Simulation summary

Q: What does HSE06+BSE give for Ge$_{3}$Cl$_{2}$Br$_{4}$ [P$\bar{3}$m1, trigonal] (+3.6% biaxial strain parallel to (0001))?
A: The refractive index n at 589 nm with electron-hole interaction is 2.662.

Task: estimate the HSE06+BSE result for SrCaMg$_{4}$O$_{6}$ [C2/m, monoclinic] (+0.5% biaxial strain parallel to (001)).
Answer: refractive index n at 589 nm with electron-hole interaction 1.933

Task: estimate the HSE06+BSE result for Cd$_{2}$HfTiO$_{6}$ [R3, rhombohedral].
Answer: refractive index n at 589 nm with electron-hole interaction 2.301

Q: What does HSE06+BSE give for AsH$_{4}$Br [P4/nmm, tetragonal] (constrained to the PH$_{4}$Br lattice)?
A: The refractive index n at 589 nm with electron-hole interaction is 2.233.

Q: What does HSE06+BSE give for Mg$_{6}$SnO$_{8}$ [Fm$\bar{3}$m, cubic] (+1.5% biaxial strain parallel to (001))?
A: The refractive index n at 589 nm with electron-hole interaction is 1.845.

Task: estimate the HSE06+BSE result for YLuIn$_{2}$O$_{6}$ [P$\bar{3}$m1, trigonal].
Answer: refractive index n at 589 nm with electron-hole interaction 2.097

Q: What does HSE06+BSE give for GeF2 [P4/nmm]?
A: The refractive index n at 589 nm with electron-hole interaction is 2.296.

Task: estimate the G0W0+BSE result for Al$_{2}$Ge$_{2}$O$_{7}$ [C2/m, monoclinic] (pressurized to 9 GPa).
Answer: refractive index n at 589 nm with electron-hole interaction 1.751